Simulation summary

crystal  system  theory  remark  single-point removal energy of neutral Zn with no geometry optimization [eV]
clean wurtzite ZnO(10-10) surface  recoil ejection of Zn from the surface, Zn knocked outward at 0° to the surface normal, starting 0.34 Å below the highest atom, 3 Zn-O bonds to the substrate, 1.34 nm² supercell at 0 K  r²SCAN+rVV10 on r²SCAN geometries  not checked against measurements  6.67